Calculated properties

AgCu7 (space group P-6m2, #187) by r²SCAN => density of states N(E) averaged over approximately EF ± 0.2 eV 0.328 states/eV per atom